Calculated properties

* one Fe atom on free-standing monolayer GaSe with one Se vacancy in the upper face: r²SCAN+rVV10 (remark: not checked against measurements; a trap on the path costs more to leave; from below, a trap on the path costs more to leave; leaving the opening costs more) barrier to pass through the sheet from where it lands (from above) 1.31 eV, barrier to pass through the sheet from where it lands (from below) 0.20 eV
* one Sb atom on free-standing graphene with a six-atom hole (one ring) whose 6 rim atoms are replaced by O: r²SCAN+rVV10 (remark: not checked against measurements; assumes that the spin changes freely) barrier to pass through the sheet from where it lands 1.30 eV
* lone Ag atom on free-standing graphene with a single C vacancy, strained by +4% biaxially: RPBE on r²SCAN+rVV10 geometries (remark: not checked against measurements; leaving the opening costs more) barrier to pass through the sheet from where it lands 1.91 eV
* single W atom on freestanding pristine monolayer WSe2 in the 1H phase: rev-vdW-DF2 on r²SCAN+rVV10 geometries (remark: not checked against measurements; a trap on the path costs more to leave; assumes that the spin changes freely) barrier to pass through the sheet from where it lands 0.01 eV
* H/SiO2 (one atom on a pristine free-standing hexagonal bilayer): RPBE-D3(0) on r²SCAN+rVV10 geometries (remark: r2SCAN+rVV10 missed the one such barrier measured; partly strain, at r2SCAN+rVV10's lattice constant) barrier to pass through the sheet from where it lands 0.05 eV, energy relative to the free atom (at the transition state for passing through) 0.01 eV, barrier to pass through the sheet from its deepest site 0.13 eV, energy relative to ½ H2 (at the transition state for passing through) 2.29 eV
* Cu adatom on free-standing h-BN monolayer containing a four-atom nanopore (one N and its three nearest neighbours) with O in place of its 6 rim atoms: r²SCAN+rVV10 (remark: not checked against measurements) barrier to pass through the sheet from where it lands 0.55 eV
* single Sc atom on freestanding graphene with a divacancy whose 4 edge carbons each bind a single H: rev-vdW-DF2 on r²SCAN+rVV10 geometries (remark: not checked against measurements; leaving the opening costs more) barrier to pass through the sheet from where it lands 0.61 eV, barrier to pass through the sheet from its deepest site 0.82 eV
* single Zr atom on freestanding pristine monolayer MoTe2 in the 1H phase: r²SCAN+rVV10 (remark: not checked against measurements; the top is a crossing of two electronic states; a trap on the path costs more to leave; assumes that the spin changes freely) barrier to pass through the sheet from where it lands 0.50 eV
* single Ga atom on freestanding pristine monolayer WS2 in the 1H phase: rev-vdW-DF2 on r²SCAN+rVV10 geometries (remark: not checked against measurements) barrier to pass through the sheet from where it lands 5.87 eV
* single-atom Mn on a free-standing graphene monolayer with a C divacancy: RPBE on r²SCAN+rVV10 geometries (remark: not checked against measurements; leaving the opening costs more) barrier to pass through the sheet from where it lands 0.32 eV
* Ni adatom on free-standing 1H-MoSe2 monolayer with a MoSe_3 vacancy cut from the upper face, one Mo removed with three of its Se neighbours: RPBE on r²SCAN+rVV10 geometries (remark: not checked against measurements; the top is a crossing of two electronic states; assumes that the spin changes freely; leaving the opening costs more) barrier to pass through the sheet from where it lands (from above) 0.08 eV, barrier to pass through the sheet from where it lands (from below) 0.09 eV
* Sn adatom on a free-standing 1H-MoSe2 monolayer with two neighbouring V_Se2 column vacancies, top and bottom Se missing in each: r²SCAN+rVV10 (remark: not checked against measurements; leaving the opening costs more) barrier to pass through the sheet from where it lands 1.44 eV
* one Ca atom on free-standing monolayer h-BN with a single B vacancy: HSE06+rVV10 on r²SCAN+rVV10 geometries (remark: not checked against measurements; leaving the opening costs more) barrier to pass through the sheet from where it lands 3.49 eV
* one Ta atom on suspended single-layer 1H-MoS2 with a vacancy cluster of one Mo plus its six nearest-neighbour S atoms: RPBE on r²SCAN+rVV10 geometries (remark: not checked against measurements; the empty opening is metastable; leaving the opening costs more) barrier to pass through the sheet from where it lands 1.02 eV
* one K atom on free-standing monolayer 1H-MoS2 with one Mo vacancy: RPBE on r²SCAN+rVV10 geometries (remark: not checked against measurements) barrier to pass through the sheet from where it lands 2.90 eV
* one Co atom on a free-standing graphene membrane with a H-terminated nanopore made by removing one six-membered ring, with 6 rim atoms bearing one H each: r²SCAN+rVV10 (remark: not checked against measurements; assumes that the spin changes freely) barrier to pass through the sheet from where it lands 1.01 eV
* lone Cu atom on free-standing graphene with a single C vacancy, strained by +2% biaxially: HSE06+rVV10 on r²SCAN+rVV10 geometries (remark: not checked against measurements; assumes that the spin changes freely; leaving the opening costs more) barrier to pass through the sheet from where it lands 1.27 eV
* lone Pb atom on a substrate-free pristine GaS single layer: r²SCAN+rVV10 (remark: not checked against measurements; assumes that the spin changes freely) barrier to pass through the sheet from where it lands 2.97 eV
* one Rh atom on free-standing pristine monolayer 1H-NbS2: rev-vdW-DF2 (remark: not checked against measurements) barrier to pass through the sheet from where it lands 2.12 eV, barrier to pass through the sheet from its deepest site 2.68 eV
* one Sr atom on a free-standing h-BN monolayer with a four-atom vacancy (one B atom plus its three nearest neighbors removed): r²SCAN+rVV10 (remark: not checked against measurements) barrier to pass through the sheet from where it lands 1.51 eV
* K single atom on pristine 2D hexagonal bilayer SiO2, free-standing: HSE06+rVV10 on r²SCAN+rVV10 geometries (remark: not checked against measurements) barrier to pass through the sheet from where it lands 1.14 eV
* one Ta atom on free-standing monolayer 1T-HfSe2 with one Se vacancy in the upper face: rev-vdW-DF2 on r²SCAN+rVV10 geometries (remark: not checked against measurements; may not be converged) barrier to pass through the sheet from where it lands (from above) 1.23 eV, barrier to pass through the sheet from where it lands (from below) 1.62 eV
* single Pd atom on free-standing monolayer 1H-WSe2 with a single W vacancy: rev-vdW-DF2 on r²SCAN+rVV10 geometries (remark: not checked against measurements; leaving the opening costs more) barrier to pass through the sheet from where it lands (from above) 0.04 eV, barrier to pass through the sheet from where it lands (from below) 0.05 eV
* Zn adatom on free-standing 1H-WS2 monolayer with a WS_3 vacancy cut from the upper face, one W removed with three of its S neighbours: RPBE on r²SCAN+rVV10 geometries (remark: not checked against measurements; leaving the opening costs more) barrier to pass through the sheet from where it lands (from above) 0.15 eV, barrier to pass through the sheet from where it lands (from below) 0.07 eV